First-principles data

adsorbate-free W(100), one impact of a neutral 15 eV He atom, normal incidence, impact parameters 0.42 Å to top-layer W and 1.76 Å to W at depth 1.5 Å, slab at 0 K, depth measured from the topmost host atom, positive inward by r2SCAN molecular dynamics (remark: one trajectory, not a mean) → PE gain (t = 0.5 fs) 0.02 eV, PE gain (t = 2.9 fs) 0.10 eV, PE gain (t = 5.3 fs) 0.25 eV, PE gain (t = 7.8 fs) 1.48 eV, PE gain (t = 10.5 fs) 13.16 eV, PE gain (t = 11.9 fs) 8.04 eV
non-crystalline In–Ga–Zn oxide with [In]:[Ga]:[Zn] = 3:1:2, O atom (bonded to 3 In and 1 Zn at 2.14 to 2.21 Å), undefected host, quenched structure no. 1 by r2SCAN with semicore states (remark: such values missed their lab check; a learned potential made the glass) → ¹⁷O C_Q 3.49 MHz
substitutional S on the Al site at the Σ3 (112)[1-10] symmetric tilt grain boundary of CsCl-type IrAl, Γ = 1/0.88 atoms/nm² by PBEsol (remark: not checked against measurements) → Δ(2γ_int) per solute atom in the Rice-Wang model, solute at its most stable site on either fracture surface (negative = embrittling) -2.27 eV
Si-I, substitutional gallium dopant adjacent to a substitutional nitrogen dopant (Ga_Si–N_Si), ground-state configuration in each charge state by HSE06 → relaxation volume in charge state 0 -18.2 Å3, biaxial strain coefficient of the formation energy, (001) plane, tensile strain positive, charge state q = 0 140 meV/%, rate of change of the formation energy with uniaxial-stress tensile strain along [110], q = 0, lowest value over orientations 40 meV/%, rate of change of the formation energy with uniaxial-stress tensile strain along [110], q = 0, highest value over orientations 91 meV/%